PBEsol gives a neutral Pb-on-Sn antisite (Pb<sub>Sn</sub>) in PbSnTe<sub>2</sub> [Cmmm] (biaxial ε<sub>∥</sub> = -1% in (110) ({100} in cubic indices), 32 atoms/cell) an avg. 1NN radial relaxation around the defect (+ outward, − inward) of 0.037 Å and a maximum host-atom displacement of 0.039 Å.
PBEsol predicts that a neutral Te-on-Pb antisite in Pb2STe [R-3m] (28-atom cell) has an avg. 1NN radial relaxation around the defect (+ outward, − inward) of -0.027 Å and a maximum host-atom displacement of 0.455 Å.
PBEsol gives a neutral missing N atom (v<sub>N</sub>) (site 2 of 4) in HfN<sub>6</sub>Zr<sub>5</sub> [P2/m] (simulation box of 24 atoms) an avg. 1NN radial relaxation around the defect (+ outward, − inward) of 0.046 Å and a maximum host-atom displacement of 0.050 Å.
r2SCAN gives a neutral missing Al atom (v<sub>Al</sub>) in AlAs<sub>3</sub>Ga<sub>2</sub> [P2<sub>1</sub>] (simulation box of 24 atoms) an avg. 1NN radial relaxation around the defect (+ outward, − inward) of -0.079 Å and a maximum host-atom displacement of 0.178 Å.
PBEsol predicts that a neutral missing Nb atom (v<sub>Nb</sub>) (site 2 of 2) in N<sub>4</sub>Nb<sub>3</sub>Ta [P-6m2] (simulation box of 32 atoms) has an avg. 1NN radial relaxation around the defect (+ outward, − inward) of 0.082 Å and a maximum host-atom displacement of 0.142 Å.
PBE gives a neutral missing Pb atom (v<sub>Pb</sub>) (next to 4 Ge) in GePb<sub>2</sub> [I-4m2] (simulation box of 30 atoms) an avg. 1NN radial relaxation around the defect (+ outward, − inward) of -0.935 Å and a maximum host-atom displacement of 0.935 Å.
PBEsol gives a neutral Pt-on-Te antisite (Pt<sub>Te</sub>) in Pt<sub>2</sub>SiTeY<sub>2</sub> [R3m] (simulation box of 24 atoms) an avg. 1NN radial relaxation around the defect (+ outward, − inward) of 0.054 Å and a maximum host-atom displacement of 0.166 Å.
r2SCAN gives a neutral missing O atom (v<sub>O</sub>) (next to 1 Ru and 2 Ti) in O<sub>4</sub>RuTi [P-42<sub>1</sub>m] (simulation box of 24 atoms) an avg. 1NN radial relaxation around the defect (+ outward, − inward) of 0.243 Å and a maximum host-atom displacement of 0.360 Å.
r2SCAN predicts that a neutral missing Al atom (v<sub>Al</sub>) in L21 AlNbRu<sub>2</sub> (simulation box of 32 atoms) has an avg. 1NN radial relaxation around the defect (+ outward, − inward) of 0.005 Å and a maximum host-atom displacement of 0.038 Å.
PBEsol gives a neutral missing S atom (v<sub>S</sub>) (site 4 of 4) in Pb<sub>4</sub>S<sub>4</sub>SnTe [Cm] (simulation box of 30 atoms) an avg. 1NN radial relaxation around the defect (+ outward, − inward) of -0.089 Å and a maximum host-atom displacement of 0.190 Å.
PBE gives a neutral missing Sr atom (v<sub>Sr</sub>) in Ge<sub>2</sub>HfLi<sub>2</sub>Sr [P-62m] (simulation box of 36 atoms) (remark: doubtful: the result may have an error that comes from the set-up or the analysis) an avg. 1NN radial relaxation around the defect (+ outward, − inward) of -0.013 Å.
PBEsol predicts that a neutral C-on-N antisite (C<sub>N</sub>) (site 1 of 2) in CN<sub>2</sub>Ta<sub>6</sub> [P312] (simulation box of 27 atoms) has an avg. 1NN radial relaxation around the defect (+ outward, − inward) of 0.004 Å and a maximum host-atom displacement of 0.015 Å.